Q: What does HSE06 ΔSCF on r²SCAN geometries give for an O atom (neighbours Ga at 1.83 Å (which has 4 O), Zn at 2.03 Å (4 O), In at 2.10 Å (6 O)) in a-InGaZnO (In:Ga:Zn = 1:3:6) (quenched, defect-free, sample ID 7) (remark: not checked against measurements; a learned potential made the glass)?
A: The core-level O 1s binding-energy shift (relative to its element's mean in the defect-free film) is -0.34 eV.

Q: What does r²SCAN-D4/SMD//B3LYP-D4 give for the aqueous cleavage of the Si-O bond of SiF3-OSi(OH)3 (a cluster model of SiO2) by HF (1 further explicit water, etchant at 1 mol/L, an alternative to the lowest path found, associative path) (remark: this method missed its lab check; a structure keeps a stray imaginary mode)?
A: The Gibbs energy barrier at 25 °C (largest rise from the reactants or any minimum reached first) is 41.9 kJ/mol.